DFT results

α-cristobalite SiO2(101) with 4.9 Q³ silanols/nm², C atom (in C4H14N3Zr; bonded to 3 H and N; one of 4 alike) of the adsorbed product of the step O-Zr(NMe2)3* + NH3 → O-Zr(NH2)(NMe2)2* + HNMe2 (earlier: Zr(NMe2)4 binds at O-H and loses NMe2 as HNMe2), coverage 0.61 × 10¹⁴ cm⁻² / r²SCAN ΔSCF on r²SCAN+rVV10 geometries (remark: not checked against measurements; the product may have lower forms) / C 1s BE shift vs. C bonded to 3 H and N in TDMAZ vapor -0.21 eV / C 1s core-level shift in the initial-state approximation, referenced to C with 3 H and one N as bonded neighbors in gaseous Zr[N(CH3)2]4 0.34 eV / final-state (screening) part of the C 1s shift (relative to C bonded to 3 H and N in gaseous Zr(NMe2)4) -0.55 eV
hydroxyl-covered monoclinic HfO2(-111) with OH densities of 2.3 nm⁻² (terminal) and 2.3 nm⁻² (bridging), C atom (bonded to 2 H, C and Si) of intact adsorbed Si(nPr)Cl3, coverage 0.76 × 10¹⁴ cm⁻² / HSE06 ΔSCF on r²SCAN+rVV10 geometries (remark: not checked against measurements; at best metastable, as a reacted form is lower) / core-level C 1s binding-energy shift (relative to C bonded to 2 H, C and Si in gaseous Si(nPr)Cl3) -1.26 eV
bare (111)-oriented rhodium surface, C atom (in C5H5; bonded to H and 2 C, and to Rh of the surface; one of 5 alike) of reacted MgCp2 (split into C5H5Mg (on Rh) and C5H5 (on Rh)), coverage 1.01 × 10¹⁴ cm⁻² / r²SCAN ΔSCF on r²SCAN+rVV10 geometries (remark: not checked against measurements; other products may be lower) / core-level C 1s binding-energy shift (relative to C bonded to H, 2 C and Mg in gaseous MgCp2, after adding the adsorbate-free surface's work function) -0.75 eV / initial-state part of the C 1s shift (relative to C bonded to H, 2 C and Mg in gaseous MgCp2, after adding the adsorbate-free surface's work function) 1.99 eV / final-state (screening) part of the C 1s shift (relative to C bonded to H, 2 C and Mg in gaseous MgCp2, after adding the adsorbate-free surface's work function) -2.74 eV
bare, unpassivated (001) surface of the C54 polymorph of TiSi2, C atom (bonded to H, 2 C and Mg; one of 6 alike) of intact adsorbed MgCp2, coverage 0.64 × 10¹⁴ cm⁻² / RPBE ΔSCF on r²SCAN+rVV10 geometries (remark: not checked against measurements; the thin slab distorts; the surface is metastable, as it has a lower form; partly dissociated, with a bond stretched by over 18%; a charge-transfer final state, so the main line may lie higher) / core-level C 1s binding-energy shift (relative to C bonded to H, 2 C and Mg in gaseous MgCp2, after adding the adsorbate-free surface's work function) -1.56 eV
p(2×1)-O/Mo(110) (0.5 ML, threefold hollow), C atom (bonded to O and Ru, and to 2 Mo of the surface) of intact adsorbed RuCpEt(CO)2, coverage 0.89 × 10¹⁴ cm⁻² / PBEsol ΔSCF on r²SCAN+rVV10 geometries (remark: not checked against measurements) / core-level C 1s binding-energy shift (relative to C bonded to O and Ru in gaseous RuCpEt(CO)2, after adding the adsorbate-free surface's work function) -1.93 eV
bare Si(100), with buckled dimers (p(2×2)), C atom (bonded to O and 2 C, and to Si of the surface) of intact adsorbed hexafluoroacetylacetone (enol), coverage 0.85 per nm² / HSE06 ΔSCF on r²SCAN+rVV10 geometries (remark: not checked against measurements) / relative C 1s binding energy (zero at C bonded to O and 2 C in Hhfac vapour, 1.31, 1.36 and 1.52 Å from the neighbouring heavy atoms) -2.91 eV
Ir(111), with a quarter layer of O in fcc hollows (2×2), C atom (bonded to H, 2 C and Mg, and to Ir of the surface) of intact adsorbed MgCp2, coverage 0.98 per nm² / PBEsol ΔSCF on r²SCAN+rVV10 geometries (remark: not checked against measurements; partly dissociated, with a bond stretched by over 18%) / core-level C 1s binding-energy shift (relative to C bonded to H, 2 C and Mg in gaseous MgCp2, after adding the adsorbate-free surface's work function) -0.25 eV
pristine AlN (10-10) facet, C atom (in C2H5O; bonded to 2 H, O and C) of reacted EtOH (split into C2H5O (on Al) and H (on N)), coverage 1.08 × 10¹⁴ cm⁻² / HSE06 ΔSCF on r²SCAN+rVV10 geometries (remark: not checked against measurements; other products may be lower) / core-level C 1s binding-energy shift (relative to C bonded to 2 H, O and C in gaseous EtOH) -1.50 eV
β-Ga2O3 (space group C2/m), C on O's site next to N on O's site, charge +1, on the O site with 3 Ga at 1.84 to 1.94 Å, atom: C with 1 N at 1.30 Å and 2 Ga at 1.96 to 2.06 Å, part of the defect / HSE06 ΔSCF on r²SCAN geometries (remark: such values missed their lab check) / C 1s core-level binding energy shift relative to interstitial C in charge state +4 -7.83 eV
OH-terminated amorphous InGaZnO4 (6.9 OH nm⁻²), C atom (in a molecule with no bond to the surface; bonded to H, 2 C and Ru; one of 8 alike) of intact adsorbed Ru(EtCp)2, coverage 0.86 × 10¹⁴ cm⁻² / PBEsol ΔSCF on r²SCAN+rVV10 geometries (remark: not checked against measurements; one small patch, and a learned potential made the glass; the surface is metastable, as it has a lower form) / core-level C 1s binding-energy shift (relative to C bonded to H, 2 C and Ru in gaseous Ru(EtCp)2, 1.43, 1.43 and 2.18 Å from its heavy neighbours) -0.60 eV
bare Ru(0001), C atom (in C5H7CuO2; bonded to 3 H and C; C-C 1.50 Å) of the adsorbed product of the step Cu(acac)2 → Cu(acac)* + acac*, coverage 0.99 per nm² / r²SCAN ΔSCF on r²SCAN+rVV10 geometries (remark: not checked against measurements; the product may have lower forms) / EB(C 1s) + Φ(adsorbate-free surface) − EB(C 1s of C bonded to 4 H in gas-phase CH4) -0.78 eV / initial-state C 1s binding energy shift (vs. C bound to 4 H in gaseous CH4, work function of the adsorbate-free surface added) 2.09 eV / screening contribution to the C 1s binding energy shift with respect to C bound to 4 H in gaseous CH4, with the work function of the adsorbate-free surface added -2.87 eV
hydroxylated m-ZrO2(-111) at a bridging OH coverage of 4.5 nm⁻², C atom (bonded to 3 H and C) of intact adsorbed acetic acid, coverage 0.75 × 10¹⁴ cm⁻² / r²SCAN ΔSCF on r²SCAN+rVV10 geometries (remark: not checked against measurements; at best metastable, as a reacted form is lower; a bond of the surface opens) / C 1s core-level shift with respect to C bound to 3 H and another C in gaseous AcOH -1.31 eV / C 1s chemical shift in the initial-state approximation, referenced to carbon bonded to 3 H and one C in the free AcOH molecule -0.10 eV / ΔBE_final-state(C 1s) vs. C bonded to 3 H and C in AcOH(g) -1.21 eV
zinc blende GaAs, (C_As + H_i) complex, charge 0, atom: C with 1 H at 1.11 Å and 3 Ga at 2.03 to 2.04 Å, part of the defect / r²SCAN ΔSCF (remark: such values missed their lab check; one k-point can split like atoms by about 0.3 eV) / C 1s BE shift referenced to the carbon-on-arsenic defect with charge -1 0.32 eV / initial-state contribution to the C 1s core-level shift relative to substitutional C on the As site in charge state -1 0.04 eV / core-hole screening contribution to the C 1s binding-energy shift with respect to substitutional C_As with charge -1 0.28 eV
(0001) surface of β-Si3N4 with NH2 and NH coverages of 6.0 and 6.0 nm⁻², C atom (in C6H18HfN3; bonded to 3 H and N; one of 2 alike) of the adsorbed product of the step N-Hf(NEtMe)3* + NH3 → N-Hf(NH2)(NEtMe)2* + HNEtMe (earlier: Hf(NEtMe)4 binds at N-H and loses NEtMe as HNEtMe), coverage 0.67 × 10¹⁴ cm⁻² / r²SCAN ΔSCF on r²SCAN+rVV10 geometries (remark: not checked against measurements; the product may have lower forms) / C 1s CLS (reference: C bound to 3 H and 1 N in gas-phase TEMAHf) -1.54 eV / initial-state term ΔE_init of the C 1s binding-energy shift from C with 3 H and one N as nearest neighbours in Hf(NEtMe)4 vapour -0.87 eV / final-state term ΔE_final of the C 1s binding-energy shift from C with 3 H and one N as nearest neighbours in Hf(NEtMe)4 vapour -0.67 eV
bare Cu(111), C atom (bonded to 2 H, C and Al, and to Cu of the surface) of intact adsorbed AlEt3, coverage 1.14 per nm² / RPBE ΔSCF on r²SCAN+rVV10 geometries (remark: not checked against measurements) / core-level C 1s binding-energy shift (relative to C bonded to 2 H, C and Al in gaseous AlEt3, after adding the adsorbate-free surface's work function) -1.05 eV
sinoite (Si2N2O), (C_N + H_i) complex, charge 0, atom: C with 1 H at 1.11 Å and 3 Si at 1.82 to 1.83 Å, part of the defect / r²SCAN ΔSCF (remark: such values missed their lab check) / C 1s BE shift referenced to the carbon-on-nitrogen defect with charge -1 2.88 eV / initial-state contribution to the C 1s core-level shift relative to substitutional C on the N site in charge state -1 2.53 eV / core-hole screening contribution to the C 1s binding-energy shift with respect to substitutional C_N with charge -1 0.35 eV
pristine NiAl (110) facet, C atom (in C5CrO5; bonded to O and Cr; one of 4 alike) of reacted Cr(CO)6 (split into C5CrO5 (on Al and Ni) and CO (on Ni)), coverage 1.08 × 10¹⁴ cm⁻² / PBEsol ΔSCF on r²SCAN+rVV10 geometries (remark: not checked against measurements; other products may be lower) / carbon 1s binding energy plus the work function of the adsorbate-free surface, relative to the 1s binding energy of carbon bonded to oxygen and chromium in Cr(CO)6 vapor -2.99 eV
CoSi2(111) without adsorbates, its outer trilayer consisting of one Co plane between two Si planes, C atom (in CO; bonded to O, and to Co of the surface) of reacted Mo(CO)6 (split into C5MoO5 (on Co and Si) and CO (on Co)), coverage 0.91 × 10¹⁴ cm⁻² / r²SCAN ΔSCF on r²SCAN+rVV10 geometries (remark: not checked against measurements; other products may be lower) / chemical shift ΔEb of the C 1s photoelectron line after adding the work function of the surface without adsorbates, taking C attached to O and Mo in gas-phase Mo hexacarbonyl as zero -2.12 eV / initial-state part of the C 1s shift (relative to C bonded to O and Mo in gaseous hexacarbonylmolybdenum, after adding the adsorbate-free surface's work function) 0.48 eV / final-state (screening) part of the C 1s shift (relative to C bonded to O and Mo in gaseous hexacarbonylmolybdenum, after adding the adsorbate-free surface's work function) -2.60 eV
pristine RuAl (110) facet, C atom (in C5CrO5; bonded to O and Cr, and to 2 Ru of the surface) of reacted Cr(CO)6 (split into C5CrO5 (on Al and Ru) and CO (on Al and Ru)), coverage 1.00 × 10¹⁴ cm⁻² / PBEsol ΔSCF on r²SCAN+rVV10 geometries (remark: not checked against measurements; other products may be lower) / carbon 1s binding energy plus the work function of the adsorbate-free surface, relative to the 1s binding energy of carbon bonded to oxygen and chromium in Cr(CO)6 vapor -3.35 eV
alpha-Al2O3 (space group R-3c, #167), (C_O + C_O) complex, charge -2, atom: C with 4 Al at 1.89 to 2.05 Å and 1 C at 1.90 Å, part of the defect / HSE06 ΔSCF on r²SCAN geometries (remark: such values missed their lab check) / C 1s BE shift referenced to the carbon-on-aluminum defect with charge +1 -12.13 eV
adsorbate-free cubic-phase TaN(100) with structural distortion, C atom (bonded to H and 2 C, and to Ta of the surface) of intact adsorbed hexafluoroacetylacetone (enol), coverage 0.65 × 10¹⁴ cm⁻² / RPBE ΔSCF on r²SCAN+rVV10 geometries (remark: not checked against measurements; the thin slab distorts; the surface is metastable, as it has a lower form; the slab is probably too thin, so it may be 0.4 eV off) / core-level C 1s binding-energy shift (relative to C bonded to H and 2 C in gaseous Hhfac, after adding the adsorbate-free surface's work function) -3.53 eV
pristine TiN (100) facet, C atom (bonded to 2 H and 2 C; one of 2 alike) of intact adsorbed tricarbonyl(1,3-cyclohexadiene)ruthenium, coverage 0.86 × 10¹⁴ cm⁻² / r²SCAN ΔSCF on r²SCAN+rVV10 geometries (remark: not checked against measurements; the hole is probably overscreened in this small cell; a charge-transfer final state, so the main line may lie higher) / core-level C 1s binding-energy shift (relative to C bonded to 2 H and 2 C in gaseous Ru(chd)(CO)3, after adding the adsorbate-free surface's work function) -2.23 eV / final-state (screening) part of the C 1s shift (relative to C bonded to 2 H and 2 C in gaseous Ru(chd)(CO)3, after adding the adsorbate-free surface's work function) -1.31 eV
clean NiSi(010) slab (Miller indices referred to the Pnma cell with b shortest), C atom (bonded to H and 2 O, and to Si of the surface) of intact adsorbed HCOOH, coverage 0.89 × 10¹⁴ cm⁻² / RPBE ΔSCF on r²SCAN+rVV10 geometries (remark: not checked against measurements; the thin slab distorts; the surface is metastable, as it has a lower form) / ΔEB(C 1s) with Φ of the adsorbate-free surface added, referenced to the C site bonded to H and 2 O in gaseous HCOOH -4.20 eV
hydroxylated (0001) surface of wurtzite ZnO with 5.6 bridging OH groups per nm², C atom (in C5H7O2; bonded to 3 H and C; one of 2 alike) of reacted acetylacetone (enol) (split into C5H7O2 (on Zn) and H (on O)), coverage 0.92 × 10¹⁴ cm⁻² / HSE06 ΔSCF on r²SCAN+rVV10 geometries (remark: not checked against measurements; the slab has an unscreened polarization field; other products may be lower) / C 1s XPS chemical shift vs. C bonded to 3 H and one C (1.50 Å bond to its heavy neighbor) in gaseous acetylacetone -1.87 eV